Crystal	System	Functional	Remark	Result
OH-terminated amorphous SiO₂ (4.1 OH nm⁻²)	reaction Ru(chd)(CO)3 → Ru(chd)(CO)2* + CO (Ru(chd)(CO)3 = tricarbonyl(1,3-cyclohexadiene)ruthenium) at a full inhibitor layer of bis(dimethylamino)dimethylsilane (bound by SiMe2(NMe2)2 + H* → SiC4H12N* + C2H7N; 2.1 per nm²), less one molecule per cell,, at a gas pressure of 10 Pa, in a 1.45 nm² simulation cell	transition-state theory on ωB97M-V//r2SCAN+rVV10	not checked against measurements; one patch of a glass that a learned potential made; the reference layer relaxed to a lower form; the slab has a lower form; with estimated vibrations	Arrhenius activation energy of the reaction from the adsorbed state (250 °C) 1.40 eV; log10 of the rate constant of the reaction from the adsorbed state in s⁻¹ (250 °C) 1.0; log10 of the reverse rate constant in s⁻¹ (250 °C) 10.1; Arrhenius activation energy of desorption of the gaseous product (250 °C) 0.22 eV; log10 of the rate constant of desorption of the gaseous product in s⁻¹ (250 °C) 11.4; log10 of the reaction probability per collision (250 °C) -10.7
H/O/TiN(111) with a full O layer on the next-layer N sites and an H:O ratio of 1:3, H sitting on O	reaction [C5H13O2Si]* + Ru(tmm)(CO)3 → [C5H13O2Si]Ru(tmm)(CO)2* + CO (Ru(tmm)(CO)3 = tricarbonyl(trimethylenemethane)ruthenium) at a full inhibitor layer of trimethoxy(propyl)silane (bound by Si(nPr)(OMe)3 + H* → SiC5H13O2* + CH4O; 1.8 per nm²), at a gas pressure of 10 Pa, in a 1.62 nm² simulation cell	transition-state theory on optB88-vdW//r2SCAN+rVV10	not checked against measurements; with estimated vibrations	Arrhenius activation energy of the reaction from the adsorbed state (250 °C) 1.96 eV; log10 of the rate constant of the reaction from the adsorbed state in s⁻¹ (250 °C) -5.6; log10 of the reverse rate constant in s⁻¹ (250 °C) 9.1; Arrhenius activation energy of desorption of the gaseous product (250 °C) 0.21 eV; log10 of the rate constant of desorption of the gaseous product in s⁻¹ (250 °C) 11.7; log10 of the reaction probability per collision (250 °C) -16.7
clean Mo(110)	reaction [C4H10O3P]* + Mo(cht)(CO)3 → [C4H10O3P]Mo(cht)(CO)2* + CO (Mo(cht)(CO)3 = tricarbonyl(cycloheptatriene)molybdenum) at a full inhibitor layer of butylphosphonic acid (bound by BuPO3H2 → PC4H10O3* + ½ H2; 5.9 per nm²), less one molecule per cell,, at a gas pressure of 10 Pa, in a 1.54 nm² simulation cell	transition-state theory on r2SCAN+rVV10	not checked against measurements; a structure isn't fully relaxed; from a constrained structure, not a true saddle; the reference layer relaxed to a lower form; with estimated vibrations	Arrhenius activation energy of the reaction from the adsorbed state (250 °C) 4.77 eV; log10 of the prefactor of the reaction from the adsorbed state in s⁻¹ (250 °C) 9.7; log10 of the rate constant of the reaction from the adsorbed state in s⁻¹ (250 °C) -36.2; log10 of the reaction probability per collision (250 °C) -49.7
NH₂/NH-terminated amorphous Si₃N₄ (4.3 NH₂/nm², 4.3 NH/nm²)	reaction N-H* + BCl3 → N-BCl2* + HCl, at a gas pressure of 10 Pa, in a 1.16 nm² simulation cell	transition-state theory on ωB97M-V//r2SCAN+rVV10	r2SCAN+rVV10 missed its lab check on sticking probabilities; includes a surface proton's move; its edge-sharing tetrahedra may be unusually reactive; one patch of a glass that a learned potential made; the slab has a lower form	Arrhenius activation energy of the reaction from the adsorbed state (250 °C) 0.53 eV; log10 of the rate constant of the reaction from the adsorbed state in s⁻¹ (250 °C) 6.9
OH-terminated amorphous InGaZnO₄ (6.9 OH nm⁻²)	reaction OH* + BuSH → SBu* + H2O (BuSH = butanethiol), at a gas pressure of 10 Pa, in a 1.16 nm² simulation cell	transition-state theory on HSE06-D3(BJ)//r2SCAN+rVV10	r2SCAN+rVV10 missed its lab check on sticking probabilities; one patch of a glass that a learned potential made; the slab has a lower form	Arrhenius activation energy of the reaction from the adsorbed state (250 °C) 0.24 eV; log10 of the rate constant of the reaction from the adsorbed state in s⁻¹ (250 °C) 10.3; log10 of the reaction probability per collision (250 °C) -0.1
clean W(110)	reaction HfCl4 → HfCl3* + Cl* at a full inhibitor layer of thiophene (bound by thiophene → C4H4S*; 2.7 per nm²), at a gas pressure of 10 Pa, in a 1.48 nm² simulation cell	transition-state theory on optB88-vdW//r2SCAN+rVV10	not checked against measurements; from a constrained structure, not a true saddle; with estimated vibrations	Arrhenius activation energy of the reaction from the adsorbed state (250 °C) 0.46 eV; log10 of the rate constant of the reaction from the adsorbed state in s⁻¹ (250 °C) 8.7; log10 of the reverse rate constant in s⁻¹ (250 °C) 12.1; log10 of the forward rate per site in s⁻¹, ignoring the reverse reaction (250 °C) 2.1
Si(100)-2×1:H, with a single H on every dimer atom	reaction H2 → H* + H* (opening one of the surface's Si-Si bonds), at a gas pressure of 10 Pa, in a 1.18 nm² simulation cell	transition-state theory on HSE06-D3(BJ)//r2SCAN+rVV10	r2SCAN+rVV10 missed its lab check on barriers	Arrhenius activation energy of the reaction from the adsorbed state (250 °C) 2.45 eV; log10 of the rate constant of the reaction from the adsorbed state in s⁻¹ (250 °C) -13.0; log10 of the reverse rate constant in s⁻¹ (250 °C) -11.9; log10 of the reaction probability per collision (250 °C) -25.5
amorphous HfO2 with 6.7 OH per nm²	reaction O-H* + Hf(MeCp)2Me(OMe) → O-Hf(MeCp)2(OMe)* + CH4 (Hf(MeCp)2Me(OMe) = methoxo(methyl)bis(methylcyclopentadienyl)hafnium), 1.19 nm² cell, gas at 10 Pa	transition-state theory on ωB97M-V//r2SCAN+rVV10	r2SCAN+rVV10 missed its lab check on sticking probabilities; a lower path may exist; one patch of a glass that a learned potential made; with estimated vibrations	Arrhenius activation energy of the reaction from the adsorbed state (250 °C) 1.08 eV; log10 of the rate constant of the reaction from the adsorbed state in s⁻¹ (250 °C) 0.2; log10 of the reverse rate constant in s⁻¹ (250 °C) -9.2; log10 of the reaction probability per collision (250 °C) -4.0
OH-terminated amorphous Al₂O₃ (7.2 OH nm⁻²)	reaction Mo(C6H6)2 → Mo(C6H6)* + C6H6 at a full inhibitor layer of acetic acid (bound by AcOH + OH* → C2H3O2* + H2O; 5.4 per nm²), less one molecule per cell,, at a gas pressure of 10 Pa, in a 1.11 nm² simulation cell	transition-state theory on r2SCAN+rVV10	not checked against measurements; a lower path may exist; an unconfirmed saddle; one patch of a glass that a learned potential made; the reference layer relaxed to a lower form; the slab has a lower form; with estimated vibrations	Arrhenius activation energy of the reaction from the adsorbed state (250 °C) 1.70 eV; log10 of the prefactor of the reaction from the adsorbed state in s⁻¹ (250 °C) 11.7; log10 of the rate constant of the reaction from the adsorbed state in s⁻¹ (250 °C) -4.7
clean Ru(0001)	reaction HfCp(NMe2)3 → C11H22HfN3* + H* (by C-H scission; HfCp(NMe2)3 = (cyclopentadienyl)tris(dimethylamido)hafnium) at a full inhibitor layer of hexanethiol (bound by HexSH → C6H13S* + ½ H2; 5.7 per nm²), less one molecule per cell,, at a gas pressure of 10 Pa, in a 1.57 nm² simulation cell	transition-state theory on optB88-vdW//r2SCAN+rVV10	not checked against measurements; from a constrained structure, not a true saddle; with estimated vibrations	Arrhenius activation energy of the reaction from the adsorbed state (250 °C) 4.87 eV; log10 of the rate constant of the reaction from the adsorbed state in s⁻¹ (250 °C) -38.6; log10 of the reaction probability per collision (250 °C) -49.2
native oxide of tungsten, modeled as amorphous WO₃ with 4.1 OH per nm²	reaction O-H* + MoO2Cl2 → O-MoO2Cl* + HCl, at a gas pressure of 10 Pa, in a 1.46 nm² simulation cell	transition-state theory on ωB97M-V//r2SCAN+rVV10	r2SCAN+rVV10 missed its lab check on sticking probabilities; a lower path may exist; one patch of a glass that a learned potential made; other bonds change too	Arrhenius activation energy of the reaction from the adsorbed state (250 °C) 0.52 eV; log10 of the rate constant of the reaction from the adsorbed state in s⁻¹ (250 °C) 7.0; log10 of the reverse rate constant in s⁻¹ (250 °C) 10.7; log10 of the reaction probability per collision (250 °C) -3.1
amorphous Ta2O5 with 4.7 OH per nm²	reaction Ru(tmm)(CO)3 → Ru(tmm)(CO)2* + CO (Ru(tmm)(CO)3 = tricarbonyl(trimethylenemethane)ruthenium) at a full inhibitor layer of (dimethylamino)trimethylsilane (bound by SiMe3(NMe2) + H* → SiC3H9* + C2H7N; 3.9 per nm²), 1.27 nm² cell, gas at 10 Pa	transition-state theory on ωB97M-V//r2SCAN+rVV10	not checked against measurements; from a constrained structure, not a true saddle; one patch of a glass that a learned potential made; the slab has a lower form; with estimated vibrations	Arrhenius activation energy of the reaction from the adsorbed state (250 °C) 5.69 eV; log10 of the rate constant of the reaction from the adsorbed state in s⁻¹ (250 °C) -42.0; log10 of the reaction probability per collision (250 °C) -54.7
bare Cu(111)	reaction Hf(NMe2)4 → C8H23HfN4* + H* (by C-H scission; Hf(NMe2)4 = tetrakis(dimethylamido)hafnium) at a full inhibitor layer of butyl(dimethylamino)dimethylsilane (bound by SiMe2(nBu)(NMe2) → SiC8H20N* + ½ H2; 1.3 per nm²), less one molecule per cell,, 1.48 nm² cell, gas at 10 Pa	transition-state theory on optB88-vdW//r2SCAN+rVV10	not checked against measurements; with estimated vibrations	Arrhenius activation energy of the reaction from the adsorbed state (250 °C) 0.86 eV; log10 of the rate constant of the reaction from the adsorbed state in s⁻¹ (250 °C) 4.8; log10 of the reaction probability per collision (250 °C) -5.1
a-Si₂N₂O (NH₂: 1.7 nm⁻², OH: 3.4 nm⁻², NH: 3.4 nm⁻²)	reaction AsH3 → AsH2* + H* (with the H going to the surface's N or O, opening one of the surface's Si-N bonds), at a gas pressure of 10 Pa, in a 1.18 nm² simulation cell	transition-state theory on optB88-vdW//r2SCAN+rVV10	r2SCAN+rVV10 missed its lab check on sticking probabilities; its edge-sharing tetrahedra may be unusually reactive; one patch of a glass that a learned potential made; the slab has a lower form	Arrhenius activation energy of the reaction from the adsorbed state (250 °C) 1.82 eV; log10 of the rate constant of the reaction from the adsorbed state in s⁻¹ (250 °C) -6.1; log10 of the reverse rate constant in s⁻¹ (250 °C) -2.7; log10 of the forward rate per site in s⁻¹, ignoring the reverse reaction (250 °C) -14.1
hydroxylated monoclinic ZrO₂ (1̄11) surface with a bridging OH density of 4.5 nm⁻²	reaction O-H* + Mo(NMe2)4 → O-Mo(NMe2)3* + HNMe2 (Mo(NMe2)4 = tetrakis(dimethylamido)molybdenum), at a gas pressure of 10 Pa, in a 1.33 nm² simulation cell	transition-state theory on HSE06-D3(BJ)//r2SCAN+rVV10	r2SCAN+rVV10 missed its lab check on sticking probabilities; a lower path may exist; includes a rearrangement of the surface; its electronic state is in doubt	Arrhenius activation energy of the reaction from the adsorbed state (250 °C) 0.62 eV; log10 of the rate constant of the reaction from the adsorbed state in s⁻¹ (250 °C) 6.4
OH-terminated amorphous TiO₂ (4.1 OH nm⁻²)	reaction O-[C3H9Si]* + MoCl5 → O-MoCl4* + [C3H9Si]Cl at a full inhibitor layer of (dimethylamino)trimethylsilane (bound by SiMe3(NMe2) + H* → SiC3H9* + C2H7N; 3.4 per nm²), at a gas pressure of 10 Pa, in a 1.46 nm² simulation cell	transition-state theory on HSE06-D3(BJ)//r2SCAN+rVV10	not checked against measurements; a surface atom is drawn up, over an unknown barrier; an unconfirmed saddle; one patch of a glass that a learned potential made; other bonds change too; with estimated vibrations	Arrhenius activation energy of the reaction from the adsorbed state (400 °C) 0.85 eV; log10 of the rate constant of the reaction from the adsorbed state in s⁻¹ (400 °C) 5.1; log10 of the reverse rate constant in s⁻¹ (400 °C) 7.5; log10 of the reaction probability per collision (400 °C) -7.6